First-principles data

compound, space group, case, method, remark, result, experimental value
Y4ScAs5, I4/m, -, HLE17, -, density of states N(E) averaged over approximately E_F ± 0.2 eV 0.070 states/eV per atom, -
Ti3Ni4, "R-3, No. 148", "Rh substituting for Ti (RhTi), 1-in-12 replacement", DFT (r2SCAN), -, unit-cell edge length a 11.17 Å; c-axis length 5.018 Å; mean dopant-site bond length (CN = 10) 2.623 Å; ΔV/V (per-atom volumes) -1.010 %, -
Ba2In2Bi2P, "C2/m, No. 12", "Sn substituting for Bi (SnBi), 1-in-8 replacement", hybrid DFT (HSE06), doubtful, energy of substitution 0.2 eV, -
ReGaSi, "P4/nmm, No. 129", "(110) surface, 11.2 Å thick film", HSEsol, -, workfunction 4.3 eV, -
Sb3AsS6, -, "neutral As-on-Sb antisite (AsSb) (3-fold site) in a sheet, supercell of 40 atoms", HISS, doubtful, ionization potential 6.1 eV, -
Ba4SrSn3O12, "Im-3m, No. 229", "neutral vacant O site (VO) (next to 2 Sn), supercell of 40 atoms", DFT (r2SCAN), -, density of states N(E) averaged over approximately E_F ± 0.4 eV 0.710 states/eV per atom, -
MgCd2Zn3S6, "P3m1, No. 156", "As substituting for S (AsS) (site 3 of 6), 1-in-24 replacement", hybrid DFT (HSE06), -, calculated widest band gap in the vicinity of the Fermi level 1.125 eV; calculated E_LUMO − E_HOMO 0.000 eV; total magnetic moment per cell 1 Bohr magnetons; maximum local spin moment 0.315 Bohr magnetons, -
L12 PdCu3, Pm-3m, -, hybrid DFT (HSE06), -, calculated electronic band gap 0.0 eV, "PdCu3 (Fm-3m): band gap 0 eV (a metal, no gap)"